crystal, symmetry, system, theory, remark, formation enthalpy [eV]
monoclinic SnSi4C, Cm, "neutral C vacancy defect (next to 4 Si), 36-atom cell, from the pure elements", optB88-vdW, doubtful: it includes the strain energy of another functional's geometry, 0.20
monoclinic Ba3Au2In7, C2/m, "neutral Ba vacancy defect (16-fold site), 36-atom cell, from the pure elements", HSE06 hybrid DFT, doubtful: it includes the strain energy of another functional's geometry, 2.03
monoclinic Ga6AlN7, Cm, "neutral Ga vacancy defect (site 1 of 6), 28-atom cell, from the pure elements", r2SCAN meta-GGA, -, 7.39
hexagonal HfNb6AlC4, P-6m2, "neutral Nb vacancy defect (site 3 of 3), 48-atom cell, from the pure elements", HSE06 hybrid DFT, doubtful: it includes the strain energy of another functional's geometry, 5.92
Ir2RhNiAl4, P4mm, "neutral Ni-on-Ir antisite (8-fold site), 32-atom cell, from the pure elements", DFT-LDA, doubtful: it includes the strain energy of another functional's geometry, 0.78
monoclinic Ge7S3Se2Te2, Cm, "neutral antisite Se on the Te sublattice (site 2 of 2), 42-atom cell, from the pure elements", GGA-PBEsol, -, -0.42
TiPdNiSn, F-43m, "neutral Ni-on-Pd antisite, 32-atom cell, from the pure elements", GGA-PBEsol, -, 0.19
orthorhombic tantalum pentoxide, Cmmm, "neutral Ti in an interstitial position, 28-atom cell, from the pure elements", GGA-PBEsol, -, 0.45
tetragonal LaAgOSe, P4/nmm, "neutral interstitial La, 32-atom cell, from the pure elements", r2SCAN+D3(BJ), -, 3.46
Ta2NbFe9, R-3m, "neutral Ta vacancy, 36-atom cell, from the pure elements", GGA-PBEsol, -, 4.24
Pt7Ni5, P2/m, "neutral Pt vacancy (next to 2 Ni and 10 Pt), 24-atom cell, Pt-rich", GGA-PBEsol, doubtful: it relaxed to a cell whose proportions differ from the given one's by over 8%, 1.21
Sc5S7, C2/m, "neutral S vacancy (site 2 of 4), 36-atom cell, Sc-rich", r2SCAN+D3(BJ), -, 0.67
ScNi2P2, P-3m1, "neutral P interstitial, 30-atom cell, from the pure elements", PET-OMat-S (machine-learned potential), -, 1.81
orthorhombic ordered Si0.5Ge0.5, Imm2, "neutral Si vacancy defect (site 5 of 5), 32-atom cell, Ge-rich", rVV10, doubtful: it includes the strain energy of another functional's geometry, 2.32
orthorhombic ZrTi2VSi8, Amm2, "neutral Si vacancy defect (next to 8 Si, 2 Ti, 1 V and 1 Zr), 36-atom cell, from the pure elements", PET-OMAD-S (machine-learned potential), -, 1.34
aluminum, -, "neutral C in an interstitial position, 27-atom cell, from the pure elements", r2SCAN meta-GGA, doubtful, 1.26